Neutral antisite selenium on the sulfur sublattice (Se_S) in ordered CdS0.5Se0.5 in R-3m (28 atoms/cell) was studied in PBE+D3, where its density of states within about 0.4 eV of the Fermi level equals 0.113 states/eV per atom.
Within PBEsol, a neutral Nb vacancy in a sheet of NbSe2 (under +2.4% of biaxial strain in its plane, 36-atom cell) (remark: doubtful) is found to have a density of states within about 0.4 eV of the Fermi level of 0.708 states/eV per atom.
Within PBE, a neutral interstitial carbon atom (C_i) in NbTi3N4 in P4/mmm (32 atoms/cell) is found to have a density of states within about 0.4 eV of the Fermi level of 0.410 states/eV per atom.
Within r²SCAN, W substituting for Nb (site 2 of 3) in TaNb3V2N6 in P3m1 (16.7% W) is found to have a density of states within about 0.4 eV of the Fermi level of 0.185 states/eV per atom.
Gold on a lattice site (Au_Ir) in hcp iridium (substituted fraction x = 1/36) was studied in r²SCAN, where its density of states within about 0.4 eV of the Fermi level equals 1.130 states/eV per atom.
Al2Zn3Pt3 in Pm was studied in LDA, where its density of states within about 0.4 eV of the Fermi level equals 0.293 states/eV per atom.
Within PBE, neutral antisite tantalum on the niobium sublattice (Ta_Nb) in ordered Ta0.5Nb0.5N in Pmm2 (32 atoms/cell) is found to have a density of states within about 0.4 eV of the Fermi level of 0.084 states/eV per atom.
Within WC, an iron substitutional on tungsten (Fe_W) (site 1 of 2) in W2Zr2C3 in R3m (substituted fraction x = 1/8) is found to have a density of states within about 0.4 eV of the Fermi level of 0.393 states/eV per atom, a spin polarisation near the Fermi level of -7.70 %, a net spin moment of the cell of 2.234 μB and a largest spin moment on one atom of 2.124 μB.
Within RPBE, neutral antisite indium on the tin sublattice (In_Sn) in SnInNb6 in Pm-3 (32 atoms/cell) is found to have a density of states within about 0.4 eV of the Fermi level of 1.226 states/eV per atom.
Within PBEsol, a neutral silicon vacancy (V_Si) (site 1 of 3) in NbSi3C4 in P3m1 (32 atoms/cell) is found to have a density of states within about 0.4 eV of the Fermi level of 0.299 states/eV per atom.
An indium substitutional on magnesium (In_Mg) in Al2CdSc4Mg in R-3m (substituted fraction x = 1/4) was studied in PBE, where its density of states within about 0.4 eV of the Fermi level equals 0.665 states/eV per atom.
Within TPSS, neutral antisite silicon on the tin sublattice (Si_Sn) (next to 3 Ge and 1 Si) in ordered Sn0.5Ge0.25Si0.25 in P3m1 (32 atoms/cell) is found to have a density of states within about 0.4 eV of the Fermi level of 0.152 states/eV per atom.
Within r²SCAN+D3(BJ), a neutral Se interstitial in NbWSe4 in P-6m2 (54-atom cell) is found to have a density of states within about 0.4 eV of the Fermi level of 0.262 states/eV per atom.
Within PBEsol, Pd2SrAs2 in I4/mmm is found to have a density of states within about 0.4 eV of the Fermi level of 0.452 states/eV per atom.
Within MS2, Na2Cs in P6_3/mmc is found to have a density of states within about 0.4 eV of the Fermi level of 0.594 states/eV per atom.
A nitrogen substitutional on oxygen (N_O) (next to 1 Nb and 2 W) in NbWO4 in Cmmm (doped with 6.25% nitrogen) was studied in PBEsol (remark: doubtful: the cells may differ in a second way, such as a distortion that only some of them made, so their differences needn't come from the stated change), where its density of states within about 0.4 eV of the Fermi level equals 0.397 states/eV per atom.
Within r²SCAN, an oxygen substitutional on sulfur (O_S) in iron thioindate in I4_1/amd (substituted fraction x = 1/16) is found to have a density of states within about 0.4 eV of the Fermi level of 0.235 states/eV per atom, a spin polarisation near the Fermi level of -99.78 %, a net spin moment of the cell of 16 μB and a largest spin moment on one atom of 3.217 μB.
HfZrSi4 in Pmma was studied in LDA, where its density of states within about 0.4 eV of the Fermi level equals 0.253 states/eV per atom.
Within LAK, LiMoN2 in Cm (under +2% of biaxial strain in the (10-10) plane (on the ordered crystal's own axes)) (remark: doubtful) is found to have a density of states within about 0.4 eV of the Fermi level of 0.482 states/eV per atom.
Neutral interstitial copper (Cu_i) in lautite (CuAsS) (24 atoms/cell) was studied in r²SCAN, where its density of states within about 0.4 eV of the Fermi level equals 0.146 states/eV per atom.
Within PBE, an yttrium substitutional on lanthanum (Y_La) in tetragonal lanthanum dicarbide in I4/mmm (substituted fraction x = 1/8) is found to have a density of states within about 0.4 eV of the Fermi level of 0.335 states/eV per atom.
Within LDA, InCo2ZrSc in Cmmm is found to have a density of states within about 0.4 eV of the Fermi level of 0.988 states/eV per atom.
Within PBE, a sodium substitutional on zirconium (Na_Zr) in ordered Hf0.75Zr0.25C in Pmmm (substituted fraction x = 1/4) is found to have a density of states within about 0.4 eV of the Fermi level of 0.260 states/eV per atom.
Neutral antisite selenium on the sulfur sublattice (Se_S) (next to 2 Hf and 1 Ti) in TiHfS2Se2 in Pm (24 atoms/cell) was studied in LDA (remark: doubtful), where its density of states within about 0.4 eV of the Fermi level equals 0.206 states/eV per atom.